First-principles data

ruthenium metal (P6<sub>3</sub>/mmc, No. 194), adsorbed atomic B on the (0001) surface, unreconstructed, with the A step (close-packed, with a square microfacet), on the vicinal (01-19) surface with terraces 10.5 Å wide on average, between A and B steps in turn, one B per 8.1 Å of step, with B at the step, in an hcp hollow, bonded to 1 Ru of the terrace and 2 Ru of the step's edge
functional: PBEsol
Δz above the unrelaxed step-edge atoms: 1.02 Å
signed horizontal distance from the ideal, unrelaxed step edge (downhill positive): -0.72 Å
minimum B-Ru distance: 2.00 Å

Cu (Fm-3m), solute Bi on the (100) surface, unreconstructed, with the step along [011], on the vicinal (9 -1 1) surface with terraces 11.4 Å wide, one Bi per 7.6 Å of step, with Bi in place of a step-edge Cu atom
functional: PBEsol
Δz above the unrelaxed step-edge atoms: 0.51 Å
signed horizontal distance from the ideal, unrelaxed step edge (downhill positive): 0.12 Å
minimum Bi-Cu distance: 2.66 Å

cobalt (Fm-3m, No. 225), adsorbed atomic H on the (111) surface, unreconstructed, with the B step (close-packed, with a triangular microfacet), on the vicinal (332) surface with terraces 11.3 Å wide, one H per 7.3 Å of step, with H at the step, in an fcc hollow, bonded to 2 Co of the step's edge and 1 Co of the terrace
functional: PBEsol
Δz above the unrelaxed step-edge atoms: 0.94 Å
signed horizontal distance from the ideal, unrelaxed step edge (downhill positive): -0.67 Å
minimum H-Co distance: 1.72 Å

nickel monoaluminide (Pm-3m, No. 221), adsorbed atomic C on the (110) surface, unreconstructed, with the step along [1-11], on the vicinal (5 4 -1) surface with terraces 10.5 Å wide, one C per 9.9 Å of step, with C at the step, bonded to 1 Ni of the step's edge, 1 Ni of the terrace, 1 Ni of the step's foot and 1 Al of the step's foot
functional: PBEsol
Δz above the unrelaxed step-edge atoms: -0.74 Å
signed horizontal distance from the ideal, unrelaxed step edge (downhill positive): 1.93 Å
minimum C-Ni distance: 1.85 Å